When the C_O–Li_i center in monoclinic HfO2 (space group P2_1/c, monoclinic) is calculated with r²SCAN, the metastable transition level above valence band (+4/+3) is 1.83 eV, the metastable transition level above valence band (+3/+2) is 1.79 eV and the metastable transition level above valence band (+2/+1) is 1.90 eV.